Simulation summary

1. Ba1 Mn1 O6 W1 (P312), neutral Ba self-interstitial, 27-atom simulation cell: PBEsol+DMFT largest lasting moment of a d shell in the paramagnet 4.781 μB, largest instantaneous moment of a d shell 4.803 μB
2. In2 Ti1 Zn1 (P4/mmm): PBEsol+DMFT largest lasting moment of a d shell in the paramagnet 0.151 μB, largest instantaneous moment of a d shell 1.708 μB
3. pyrochlore Y2V2O7: PBEsol+DMFT largest lasting moment of a d shell in the paramagnet 0.988 μB, largest instantaneous moment of a d shell 1.523 μB
4. Al3 Cu1 Ti2 (P6_3/mmc), neutral Al vacancy defect, 36-atom simulation cell: PBEsol+DMFT largest lasting moment of a d shell in the paramagnet 0.491 μB, largest instantaneous moment of a d shell 1.710 μB
5. Cr1 Mn2 Te6 Ti1 (R3), neutral Mn vacancy defect (next to 1 Cr and 6 Te), 30-atom simulation cell: PBEsol+DMFT largest lasting moment of a d shell in the paramagnet 3.944 μB, largest instantaneous moment of a d shell 4.038 μB
6. ordered Mg0.625Zn0.375O (R-3m), Cu on the Mg site (site 2 of 3), doped with 20% copper: PBEsol+DMFT largest lasting moment of a d shell in the paramagnet 0.903 μB, largest instantaneous moment of a d shell 0.957 μB
7. spinel GeCu2O4: PBEsol+DMFT (remark: not the ground state) largest lasting moment of a d shell in the paramagnet 0.856 μB, largest instantaneous moment of a d shell 0.940 μB
8. Ag2 Cu1 Te4 V1 (P-42m): PBEsol+DMFT largest lasting moment of a d shell in the paramagnet 0.106 μB, largest instantaneous moment of a d shell 1.864 μB
9. C1 Cu1 Mn1 Y2 (P4/mmm), neutral Cu on the Mn site, 30-atom simulation cell: PBEsol+DMFT (remark: not the ground state) largest lasting moment of a d shell in the paramagnet 2.563 μB, largest instantaneous moment of a d shell 2.987 μB
10. molybdenum digermanide (P6_222), (0001) face, 6.7 Å slab: PBEsol+DMFT largest lasting moment of a d shell in the paramagnet 0.235 μB, largest instantaneous moment of a d shell 1.799 μB, mass enhancement of the quasiparticles 1.125
11. Pt9 V2 Zn1 (P4/mmm): PBEsol+DMFT largest lasting moment of a d shell in the paramagnet 0.948 μB, largest instantaneous moment of a d shell 2.054 μB
12. Al3 Rh1 (P6_3/mmc), (0001) face, 7.7 Å slab: PBEsol+DMFT largest lasting moment of a d shell in the paramagnet 0.040 μB, largest instantaneous moment of a d shell 1.120 μB, mass enhancement of the quasiparticles 1.025
13. ZrV2SnSe8 (P2/m), Hf substituting for V (site 1 of 2), 1 in 4: PBEsol+DMFT largest lasting moment of a d shell in the paramagnet 1.509 μB, largest instantaneous moment of a d shell 2.159 μB
14. C3 Mo2 Ta2 (P-1), neutral Ta on the Mo site, 28-atom simulation cell: PBEsol+DMFT largest lasting moment of a d shell in the paramagnet 0.088 μB, largest instantaneous moment of a d shell 1.741 μB
15. Mn1 Pt3 Si4 Sr2 (P-4m2): PBEsol+DMFT largest lasting moment of a d shell in the paramagnet 2.399 μB, largest instantaneous moment of a d shell 2.908 μB
16. Fe6BGe2 (P-62m): PBEsol+DMFT largest lasting moment of a d shell in the paramagnet 1.622 μB, largest instantaneous moment of a d shell 2.196 μB
17. La1 P2 Rh2 (P4/nmm): PBEsol+DMFT largest lasting moment of a d shell in the paramagnet 0.119 μB, largest instantaneous moment of a d shell 1.224 μB, mass enhancement of the quasiparticles 1.083
18. C1 N1 Ta1 Ti1 (R3m), (11-20) face, 4.6 Å slab: PBEsol+DMFT largest lasting moment of a d shell in the paramagnet 0.144 μB, largest instantaneous moment of a d shell 1.530 μB, mass enhancement of the quasiparticles 1.105
19. Hf1 Ni11 P1 (C2/m): PBEsol+DMFT largest lasting moment of a d shell in the paramagnet 0.205 μB, largest instantaneous moment of a d shell 1.028 μB
20. antiperovskite tetramanganese nitride (Pm-3m), In on the Mn site (12-fold site), 1 out of 32: PBEsol+DMFT largest lasting moment of a d shell in the paramagnet 3.874 μB, largest instantaneous moment of a d shell 3.961 μB
21. MgScCrS4 (Imma), neutral Sc-on-Mg antisite, 28-atom cell: PBEsol+DMFT largest lasting moment of a d shell in the paramagnet 3.441 μB, largest instantaneous moment of a d shell 3.612 μB
22. Mg2 O4 V1 (Fd-3m), Li on the vanadium site, doped with 12.5% lithium: PBEsol+DMFT largest lasting moment of a d shell in the paramagnet 0.974 μB, largest instantaneous moment of a d shell 1.558 μB
23. LiTi3O6 (R3): PBEsol+DMFT largest lasting moment of a d shell in the paramagnet 0.226 μB, largest instantaneous moment of a d shell 1.226 μB
24. 6H-perovskite Ba3CaRu2O9, neutral O vacancy defect (next to 2 Ru), 30-atom simulation cell: PBEsol+DMFT (remark: not the ground state; doubtful: the result may owe much to the strain of another method's geometry) largest lasting moment of a d shell in the paramagnet 2.242 μB, largest instantaneous moment of a d shell 2.589 μB
25. ZrTiSi2Se2 (P4mm), neutral Si-on-Se antisite (4-fold site), 24-atom cell: PBEsol+DMFT largest lasting moment of a d shell in the paramagnet 0.073 μB, largest instantaneous moment of a d shell 1.581 μB
26. Co1 Cr1 Mg1 S4 (Imma), Al on the Cr site, 1 out of 4: PBEsol+DMFT largest lasting moment of a d shell in the paramagnet 3.123 μB, largest instantaneous moment of a d shell 3.333 μB
27. Ag2ZnSiO4 (Pc), Ni substituting for Si, 1 in 4: PBEsol+DMFT largest lasting moment of a d shell in the paramagnet 2.642 μB, largest instantaneous moment of a d shell 2.718 μB
28. VSn3S4Te4 (P3m1), As substituting for S (site 4 of 4), 1 in 12: PBEsol+DMFT (remark: doubtful: the cells may differ in a second way, such as a distortion that only some of them made, so their differences needn't come from the stated change) largest lasting moment of a d shell in the paramagnet 1.306 μB, largest instantaneous moment of a d shell 2.201 μB
29. Ba1 La1 O4 V1 (Cmcm): PBEsol+DMFT largest lasting moment of a d shell in the paramagnet 1.884 μB, largest instantaneous moment of a d shell 2.130 μB
30. Cu2 Mn1 Ni1 (I-4m2), (100) face, 3.6 Å slab: PBEsol+DMFT largest lasting moment of a d shell in the paramagnet 3.954 μB, largest instantaneous moment of a d shell 4.021 μB
31. Mg1 Ni4 Sb1 (F-43m): PBEsol+DMFT largest lasting moment of a d shell in the paramagnet 0.141 μB, largest instantaneous moment of a d shell 0.987 μB
32. MgMoN2 (P63/mmc), V substituting for Mg, 1 in 8: PBEsol+DMFT largest lasting moment of a d shell in the paramagnet 2.797 μB, largest instantaneous moment of a d shell 2.952 μB